Computed values

When CoAl (Pm-3m) is measured, the band gap is 0 eV (metallic, no gap). DFT-PBE gives B2 cobalt monoaluminide a theoretical band-gap energy of 0.00 eV.